According to HSE06-D3(BJ)//r²SCAN+rVV10 with a ωB97M-V cluster correction, the etch step (*N)3Si(NH2) + HF(g) + H2O(g) → (*N)3SiF + H2O(g) + NH3(g) (HF replacing NH2, with H2O as the proton's relay) on β-Si₃N₄(10-10) with NH₂ and NH coverages of 4.5 and 4.5 nm⁻² (1.32 nm² cell) (remark: r2SCAN+rVV10 missed its lab check on barriers; a better way to the gas may need less) has an overall activation energy (maximum energy rise from any state to any later state, desorption included) of 1.04 eV.
At the r²SCAN+rVV10 level, In-doped anatase TiO₂ with 1 In on the Ti sublattice and 1 Li at interstitial sites per 16 f.u. (lowest arrangement found, stress-free, space group Pm) (remark: not checked against measurements; functionals give different space groups) shows an effective coordination number (ECoN) of Ti of 5.9, a maximum displacement of titanium atoms from their ideal sites of 0.08 Å, a maximum displacement of oxygen atoms from their ideal sites of 0.27 Å, an average bond length at the Li sites of 1.932 Å, a shortest Li–X bond (X = any bonded atom) of 1.901 Å and an effective coordination number (ECoN) of Li of 4.5.